Computed values

Ga2Al3N4P (I-4m2), As substituting for N (next to 4 Al), 12.5% As
functional: PBEsol
calculated gap between filled and empty levels: 0.000 eV

tetragonal Sr₂HFCl₂ (P4̄m2), S(Cl) center, substitution level 1/16
functional: HSE06
remark: doubtful: two programs disagree under PBEsol
largest spin moment on one atom: 0.732 μB

tetragonal Fe₈Zn (I4/mmm)
functional: r2SCAN+rVV10
density of states within about 0.2 eV of the Fermi level: 0.626 states/eV per atom
spin polarisation near the Fermi level: -50.48 %
largest spin moment on one atom: 2.806 μB

cubic Ni₃In (Pm3̄m), Cd(In) center, substitution level 1/8
functional: MACE-MPA-0 (machine-learned potential)
substitution energy: 0.75 eV

tetragonal Sc₂Pt₁₀SiGe (I4/mmm)
functional: OFR2
density of states within about 0.4 eV of the Fermi level: 0.374 states/eV per atom

cubic V₂WFe (Fm3̄m), v(W)× center, 32-atom supercell, referenced to the pure elements
functional: PBEsol
defect formation energy: 1.72 eV

orthorhombic Zr₂Ru₃NiSi₃ (Amm2)
functional: PBEsol
density of states within about 0.4 eV of the Fermi level: 0.616 states/eV per atom
shear modulus (Hill average): 71.66 GPa
Young's modulus (Hill average): 193.0 GPa
Poisson's ratio (Hill average): 0.347
longitudinal speed of sound in a polycrystal: 6.198 km/s
transverse speed of sound in a polycrystal: 3.002 km/s

monoclinic Sr₂SnI₆ (C2/m)
functional: HSE06+D3
calculated smallest direct gap: 3.252 eV
hole mass (harmonic mean over directions): 1.151 m_e

triclinic RuSi₄P₄ (P1), Pb(Si) center (site 2 of 4), substitution level 1/16
functional: r2SCAN
substitution energy: 1.75 eV

orthorhombic Cu₂CdSnSe₂Te₂ (Fmm2), Ag(Cu) center, substitution level 1/8
functional: PBEsol
density of states within about 0.4 eV of the Fermi level: 0.159 states/eV per atom

MoNi9Al2 (P4/mmm)
functional: PBEsol
bulk modulus: 220 GPa

tetragonal RhCoNiAl₃ (P4mm), (110) facet, film thickness 4.1 Å
functional: r2SCAN
remark: doubtful: it includes the strain energy of another functional's geometry
surface energy: 2.08 J/m2

CaPtAl, (100)-oriented slab, ca. 7 Å thick, outermost aluminum exchanged for tin
functional: HSE06
density of states within about 0.2 eV of the Fermi level: 0.325 states/eV per atom

monoclinic Y₃Se₂S₂ (C2/m), (001) facet, film thickness 6.8 Å
functional: PBEsol
surface energy: 0.54 J/m2

hexagonal TiNbAlN (P6̄m2), (112̄0) facet, film thickness 7.5 Å
functional: r2SCAN
density of states within about 0.2 eV of the Fermi level: 0.647 states/eV per atom

Ga5As2Sb3 (I-4m2)
functional: HSEsol
calculated smallest direct gap: 0.638 eV

monoclinic Ga₄Al₃As₇ (C2), V(Ga)× center (site 1 of 2), 56-atom supercell, referenced to the pure elements
functional: PET-OMat-S+D3(BJ) (machine-learned potential)
defect formation energy: 3.10 eV

triclinic LaAu₃As₂ (P1̄), Ba(La) center, substitution level 1/4
functional: r2SCAN
remark: doubtful: it includes the strain energy of another functional's geometry
substitution energy: 0.72 eV

Y2CS (P63/mmc), (11-20) surface, 9.2 Å film
functional: EV93
ionization energy: 2.92 eV

orthorhombic Nb₁₂TaMo₃ (Amm2)
functional: r2SCAN
volume: 17.5 Å³/atom

tetragonal In₄PAsSb₂ (I4̄2m), Sn(In) center, substitution level 1/16
functional: AM05
remark: doubtful
net spin moment of the cell: 0.213 μB
largest spin moment on one atom: 0.029 μB

NbMo3Se6Te2 (P3m1), neutral Se vacancy (site 3 of 6), 36-atom cell, from the pure elements
functional: rVV10
defect formation energy: 2.87 eV

monoclinic Fe₅Ga (C2/m), (100) facet, film thickness 3.4 Å
functional: HSE06
net moment: 2.59 μB/atom

tetragonal ScZr₁₂Al₃ (P4/mmm), V(Zr)× center (site 1 of 5), 32-site supercell
functional: r2SCAN
mean outward shift of the defect site's first shell of neighbours: 0.020 Å
largest shift of a host atom: 0.035 Å

CdIn2GeN4 (I-42m), neutral Ar interstitial, 32-atom cell, from the pure elements
functional: r2SCAN
defect formation energy: 7.74 eV

cubic ZrTi₂H₄ (Fd3̄m), Hf(Ti) center, substitution level 1/16
functional: HSE06
remark: doubtful: it includes the strain energy of another functional's geometry
substitution energy: 0.48 eV

monoclinic zirconium disilicide (ZrSi₂) (C2/c)
functional: SCAN+rVV10
density of states within about 0.4 eV of the Fermi level: 0.257 states/eV per atom

tetragonal Ti₄O₅ (I4/m), Ta(Ti) center, with 25% tantalum
functional: r2SCAN
density of states within about 0.4 eV of the Fermi level: 0.396 states/eV per atom

sulphotsumoite (Bi₃Te₂S), Ru(Bi) center (next to 3 S), substitution level 1/18
functional: r2SCAN+D3(BJ)
remark: doubtful
substitution energy: 0.82 eV

rhombohedral LiAgPb₂Cl₆ (R3), Ag(Pb)× center (site 1 of 2), 40-atom supercell, referenced to the pure elements
functional: PBEsol
defect formation energy: 2.74 eV

monoclinic indium orthovanadate (C2/m), P(O) center (site 1 of 5), substitution level 1/32
functional: r2SCAN+rVV10
substitution energy: 6.56 eV

orthorhombic Sc₂Co₃RhSn₂ (Fmmm)
functional: r2SCAN
density: 8.128 g/cm³
mean distance to the nearest neighbour: 2.710 Å
lattice constant a: 6.479 Å
lattice constant b: 8.690 Å
lattice constant c: 8.811 Å
mean distance from Co to its 8 nearest neighbours: 2.722 Å